Computed values

At the HSE06 on r2SCAN geometries level, a Ga atom (bonded to 4 O; 2.76 Å from the defect) at interstitial H (charge -1; as a hydroxyl; nearest metals Ga at 2.3 Å, Zn at 2.4 Å, Zn at 2.7 Å, Ga at 2.8 Å and In at 2.9 Å) in underdense amorphous InGaZnO4 of density 5.53 g/cm³ (remark: such values missed their lab check; a learned potential made the glass; metals trap two of the electrons, and in HSE06 such forms are almost never as stable as charge +1) shows a ⁷¹Ga NMR quadrupolar coupling parameter C_Q of 16.1 MHz.